Computed values

## ScSbSe2Te (Cm, monoclinic)
HSE06+D3 results
theoretical smallest direct gap: 1.114 eV

## Co3Si3Ge (Cm, monoclinic)
RPA@r2SCAN results
remark: doubtful: the cell and its end members may not have kept one structure
energy of mixing from Co3Ge4 and Co3Si4 in the C2/m structure: 2.837 meV/atom

## Ti4SnPN2 (P-6m2, hexagonal), Zr_Ti (site 2 of 2), 1 in 16
DFT (PBEsol) results
substitution energy: 0.2 eV

## Fe4Pt(1 1 0) surface (I4/m, tetragonal), 4.6 Å film
HISS results
remark: doubtful: it includes the strain energy of another functional's geometry
surface energy: 1.9 J/m²